crystal; space group; case; theory; remark; result
Na2 P1 S4 Tl1; I4̄2m; -; PET-OMat-S (machine-learned potential); without LO-TO splitting; maximum zone-center phonon frequency (no LO-TO splitting) 511 1/cm
As1 Cu1 Li2 S4; I4̄2m; Cd_Li center, 1-in-8 replacement; DFT-r2SCAN; -; "unit cell dimension a 5.334 Å; length of lattice vector c 11.12 Å; average of the 4 shortest interatomic distances from the doping site 2.519 Å; per-atom volume change ΔV/V0 2.826 %"